Crystal, System, Method, Remark, Result
"near-interfacial V_O in an amorphous HfO2/SiO2 bilayer, both layers amorphous", "2.0 Å into the amorphous HfO2 from interface 1, total charge +1, reaction: H in the O vacancy → the vacancy + H on a nearby anion", HSE06, one path at one site in one model; not checked against measurements, forward barrier 2.86 eV
regular silicon-silicon bond close to the Si(001)/nitrided SiO2 interface, "1.2 Å into the Si from interface 1, total charge 0, reaction: Si-Si + HF → Si-F + H-Si", HISS, one path at one site in one model; not checked against measurements, forward barrier 1.80 eV; reverse barrier 1.99 eV; reaction energy (final less initial state) -0.19 eV
"Si DB (back bonds: 2 Ge, 1 O) near the HfO2/SiO2/Si0.75Ge0.25(001) interface (Si0.75Ge0.25 pseudomorphic to Si)", "0.4 Å into the Si0.75Ge0.25 from interface 4, the lower (001) face of Si0.75Ge0.25 against SiO2, total charge 0, reaction: among the atoms of Si-H + HCl, a step that breaks Si-H, O-H and Hf-Cl and forms Si-Cl and H-H", RPBE, one path at one site in one model; a more direct path may be much lower; not checked against measurements, forward barrier 1.88 eV
"near-interfacial V_O in an amorphous HfO2/In3GaZn2O8 bilayer, both layers amorphous", "2.0 Å into the amorphous HfO2 from interface 1, total charge +2, reaction: H in the O vacancy + H on a nearby anion → the vacancy + H2", r2SCAN, one path at one site in one model; not checked against measurements, forward barrier 0.47 eV; reverse barrier 0.25 eV; reaction energy (final less initial state) 0.22 eV
a regular In-O bond near the interface of amorphous Al2O3 on amorphous InGaZnO4, "2.0 Å into the amorphous InGaZnO4 from interface 1, total charge 0, reaction: among the atoms of In-O + HF, a step that breaks In-O, In-O, In-O, In-O, Zn-O, O-Al and O-H and forms In-O, In-O, In-F, In-O, O-Al, O-Al and O-H", RPBE, one path at one site in one model; a more direct path may be much lower; not checked against measurements, forward barrier 0.71 eV; reverse barrier 1.00 eV
host O atom near the interface of a-SiO2 on a-InGaZnO4, "0.3 Å into the amorphous SiO2 from interface 1, total charge +1, reaction: O-H → H on another O, sought towards the channel's middle", r2SCAN, one path at one site in one model; not checked against measurements, forward barrier 0.43 eV; reverse barrier 0.91 eV; reaction energy (final less initial state) -0.48 eV
N dangling bond bonded to three Ga in the Si3N4/GaN(1-100) interfacial region, "1.0 Å into the GaN from interface 2, total charge 0, reaction: N• + H2 → N-H + H", RPBE, "one path at one site in one model; the start was held apart, and is no minimum; a doubtful saddle; no saddle lies above both ends; more than one step, with one saddle converged; not checked against measurements", forward barrier 0.00 eV
Si_2O≡Si dangling bond near the interface in Si(001)/SiO2/HfO2, "0.5 Å into the Si from interface 4, the lower (001) face of Si against SiO2, total charge 0, reaction: Si-H + H′2 → Si-H′ + HH′", RPBE, one path at one site in one model; the reactants have a lower arrangement; the same calculation in HSE06 missed its lab check, forward barrier 1.55 eV; reaction energy (final less initial state) -0.72 eV